Calculations on the gas-phase reaction BaCp2 → BaCp + Cp with a collision-limit estimate on CCSD(T)//PBE0-D3(BJ) (remark: not checked against measurements) yield a maximum possible log10 k∞ at 200 °C, k∞ in s⁻¹ of -22.6, a maximum possible log10 k∞ at 300 °C, k∞ in s⁻¹ of -15.5 and a maximum possible log10 k∞ at 400 °C, k∞ in s⁻¹ of -10.4.
With a collision-limit estimate on ωB97M(2)//PBE0-D3(BJ), we obtain for the gas-phase reaction SiCl3(NEt2) → SiCl3 + NEt2 (remark: not checked against measurements) a maximum possible log10 k∞ at 200 °C, k∞ in s⁻¹ of -26.0, a maximum possible log10 k∞ at 300 °C, k∞ in s⁻¹ of -18.0 and a maximum possible log10 k∞ at 400 °C, k∞ in s⁻¹ of -12.4.
Calculations on the gas-phase reaction Ir(allyl)(CO)3 → Ir(allyl)(CO)2 + CO with a collision-limit estimate on CCSD(T)//PBE0-D3(BJ) (remark: not checked against measurements) yield a maximum possible log10 k∞ at 200 °C, k∞ in s⁻¹ of 11.1, a maximum possible log10 k∞ at 300 °C, k∞ in s⁻¹ of 12.3 and a maximum possible log10 k∞ at 400 °C, k∞ in s⁻¹ of 13.1.
Calculations on the gas-phase reaction [Zn(vinyl)Cl]2 → 2 Zn(vinyl)Cl with a collision-limit estimate on ωB97M(2)//PBE0-D3(BJ) (remark: not checked against measurements) yield a maximum possible log10 k∞ at 200 °C, k∞ in s⁻¹ of 10.2, a maximum possible log10 k∞ at 300 °C, k∞ in s⁻¹ of 11.6 and a maximum possible log10 k∞ at 400 °C, k∞ in s⁻¹ of 12.7.
Calculations on the gas-phase reaction Hf(OMe)4(NH2Me) → Hf(OMe)4 + MeNH2 with a collision-limit estimate on ωB97M(2)//PBE0-D3(BJ) (remark: not checked against measurements) yield a maximum possible log10 k∞ at 200 °C, k∞ in s⁻¹ of 9.4, a maximum possible log10 k∞ at 300 °C, k∞ in s⁻¹ of 10.8 and a maximum possible log10 k∞ at 400 °C, k∞ in s⁻¹ of 11.7.
With a collision-limit estimate on r²SCAN-D4//PBE0-D3(BJ), we obtain for the gas-phase reaction Co(CO)2(NO)(NH3) → Co(CO)2(NO) + NH3 (remark: not checked against measurements; the program warned about an electronic state) a maximum possible log10 k∞ at 200 °C, k∞ in s⁻¹ of 5.2, a maximum possible log10 k∞ at 300 °C, k∞ in s⁻¹ of 7.3 and a maximum possible log10 k∞ at 400 °C, k∞ in s⁻¹ of 8.8.
Calculations on the gas-phase reaction ZrCl3(StBu) → ZrCl3 + StBu with a collision-limit estimate on ωB97M-V//PBE0-D3(BJ) (remark: not checked against measurements) yield a maximum possible log10 k∞ at 200 °C, k∞ in s⁻¹ of -19.2, a maximum possible log10 k∞ at 300 °C, k∞ in s⁻¹ of -12.5 and a maximum possible log10 k∞ at 400 °C, k∞ in s⁻¹ of -7.8.
With a collision-limit estimate on PBE0-D3(BJ), we obtain for the gas-phase reaction B(SiH3)3 → B(SiH3)2 + SiH3 (remark: not checked against measurements) a maximum possible log10 k∞ at 200 °C, k∞ in s⁻¹ of -18.7, a maximum possible log10 k∞ at 300 °C, k∞ in s⁻¹ of -12.3 and a maximum possible log10 k∞ at 400 °C, k∞ in s⁻¹ of -7.9.
With a collision-limit estimate on ωB97M-V//PBE0-D3(BJ), we obtain for the gas-phase reaction Cu(hfac)2(NHMe2) → Cu(hfac)2 + HNMe2 (hfac: hexafluoroacetylacetonato) (remark: not checked against measurements) a maximum possible log10 k∞ at 200 °C, k∞ in s⁻¹ of 8.8, a maximum possible log10 k∞ at 300 °C, k∞ in s⁻¹ of 10.4 and a maximum possible log10 k∞ at 400 °C, k∞ in s⁻¹ of 11.6.
Calculations on the gas-phase reaction SbMe2(iBu) → SbMe2 + iBu with a collision-limit estimate on PBE0-D3(BJ) (remark: not checked against measurements) yield a maximum possible log10 k∞ at 200 °C, k∞ in s⁻¹ of -5.7, a maximum possible log10 k∞ at 300 °C, k∞ in s⁻¹ of -1.2 and a maximum possible log10 k∞ at 400 °C, k∞ in s⁻¹ of 1.9.
With a collision-limit estimate on ωB97M-V//PBE0-D3(BJ), we obtain for the gas-phase reaction Sr(guan)2 → Sr(guan) + guan (guan: N,N'-diisopropyl-2-dimethylamidoguanidinato) (remark: not checked against measurements) a maximum possible log10 k∞ at 200 °C, k∞ in s⁻¹ of -23.3, a maximum possible log10 k∞ at 300 °C, k∞ in s⁻¹ of -15.4 and a maximum possible log10 k∞ at 400 °C, k∞ in s⁻¹ of -9.9.
With a collision-limit estimate on PBE0-D3(BJ), we obtain for the gas-phase reaction TeHF → TeH + F (remark: not checked against measurements; spin-orbit coupling is treated only roughly) a maximum possible log10 k∞ at 200 °C, k∞ in s⁻¹ of -20.0, a maximum possible log10 k∞ at 300 °C, k∞ in s⁻¹ of -13.8 and a maximum possible log10 k∞ at 400 °C, k∞ in s⁻¹ of -9.4.
Calculations on the gas-phase reaction MoO(OiPr)4 → MoO(OiPr)3 + OiPr with a collision-limit estimate on r²SCAN-D4//PBE0-D3(BJ) (remark: not checked against measurements) yield a maximum possible log10 k∞ at 200 °C, k∞ in s⁻¹ of -10.7, a maximum possible log10 k∞ at 300 °C, k∞ in s⁻¹ of -5.1 and a maximum possible log10 k∞ at 400 °C, k∞ in s⁻¹ of -1.1.
Calculations on the gas-phase reaction Ti(NEt2)(OMe)3 → Ti(OMe)3 + NEt2 with a collision-limit estimate on ωB97M(2)//PBE0-D3(BJ) (remark: not checked against measurements) yield a maximum possible log10 k∞ at 200 °C, k∞ in s⁻¹ of -11.2, a maximum possible log10 k∞ at 300 °C, k∞ in s⁻¹ of -5.5 and a maximum possible log10 k∞ at 400 °C, k∞ in s⁻¹ of -1.5.
Calculations on the gas-phase reaction RhCp(C2H4)2 → Rh(C2H4)2 + Cp with a collision-limit estimate on ωB97M-V//PBE0-D3(BJ) (remark: not checked against measurements; unsure, as CCSD(T) disagrees) yield a maximum possible log10 k∞ at 200 °C, k∞ in s⁻¹ of -16.2, a maximum possible log10 k∞ at 300 °C, k∞ in s⁻¹ of -9.9 and a maximum possible log10 k∞ at 400 °C, k∞ in s⁻¹ of -5.5.
With a collision-limit estimate on ωB97M(2)//PBE0-D3(BJ), we obtain for the gas-phase reaction [BeI2]2 → 2 BeI2 (remark: not checked against measurements) a maximum possible log10 k∞ at 200 °C, k∞ in s⁻¹ of 7.4, a maximum possible log10 k∞ at 300 °C, k∞ in s⁻¹ of 9.2 and a maximum possible log10 k∞ at 400 °C, k∞ in s⁻¹ of 10.5.
With a collision-limit estimate on ωB97M-V//PBE0-D3(BJ), we obtain for the gas-phase reaction SeClBr → SeCl + Br (remark: not checked against measurements) a maximum possible log10 k∞ at 200 °C, k∞ in s⁻¹ of -5.3, a maximum possible log10 k∞ at 300 °C, k∞ in s⁻¹ of -1.7 and a maximum possible log10 k∞ at 400 °C, k∞ in s⁻¹ of 0.8.
With a collision-limit estimate on ωB97M(2)//PBE0-D3(BJ), we obtain for the gas-phase reaction AlCl(OH)2 → Al(OH)2 + Cl (remark: not checked against measurements) a maximum possible log10 k∞ at 200 °C, k∞ in s⁻¹ of -37.9, a maximum possible log10 k∞ at 300 °C, k∞ in s⁻¹ of -28.4 and a maximum possible log10 k∞ at 400 °C, k∞ in s⁻¹ of -21.7.
Calculations on the gas-phase reaction ZrH(OMe)3 → ZrH(OMe)2 + OMe with a collision-limit estimate on PBE0-D3(BJ) (remark: not checked against measurements) yield a maximum possible log10 k∞ at 200 °C, k∞ in s⁻¹ of -33.3, a maximum possible log10 k∞ at 300 °C, k∞ in s⁻¹ of -24.1 and a maximum possible log10 k∞ at 400 °C, k∞ in s⁻¹ of -17.6.
Calculations on the gas-phase reaction CoF → Co + F with a collision-limit estimate on ωB97M(2)//PBE0-D3(BJ) (remark: not checked against measurements) yield a maximum possible log10 k∞ at 200 °C, k∞ in s⁻¹ of -31.4, a maximum possible log10 k∞ at 300 °C, k∞ in s⁻¹ of -23.2 and a maximum possible log10 k∞ at 400 °C, k∞ in s⁻¹ of -17.5.
With a collision-limit estimate on r²SCAN-D4//PBE0-D3(BJ), we obtain for the gas-phase reaction MgCp2 → MgCp + Cp (remark: not checked against measurements) a maximum possible log10 k∞ at 200 °C, k∞ in s⁻¹ of -16.2, a maximum possible log10 k∞ at 300 °C, k∞ in s⁻¹ of -9.9 and a maximum possible log10 k∞ at 400 °C, k∞ in s⁻¹ of -5.5.
Calculations on the gas-phase reaction WCl3(NH2)3 → WCl3(NH2)2 + NH2 with a collision-limit estimate on PBE0-D3(BJ) (remark: not checked against measurements) yield a maximum possible log10 k∞ at 200 °C, k∞ in s⁻¹ of -3.7, a maximum possible log10 k∞ at 300 °C, k∞ in s⁻¹ of 0.2 and a maximum possible log10 k∞ at 400 °C, k∞ in s⁻¹ of 2.9.
With a collision-limit estimate on ωB97M(2)//PBE0-D3(BJ), we obtain for the gas-phase reaction RhCl3 → RhCl2 + Cl (remark: not checked against measurements; a ground state's spin is unsure) a maximum possible log10 k∞ at 200 °C, k∞ in s⁻¹ of -7.2, a maximum possible log10 k∞ at 300 °C, k∞ in s⁻¹ of -3.2 and a maximum possible log10 k∞ at 400 °C, k∞ in s⁻¹ of -0.3.
With a collision-limit estimate on PBE0-D3(BJ), we obtain for the gas-phase reaction V(iPr)4 → V(iPr)3 + iPr (remark: not checked against measurements) a maximum possible log10 k∞ at 200 °C, k∞ in s⁻¹ of 0.2, a maximum possible log10 k∞ at 300 °C, k∞ in s⁻¹ of 3.6 and a maximum possible log10 k∞ at 400 °C, k∞ in s⁻¹ of 6.0.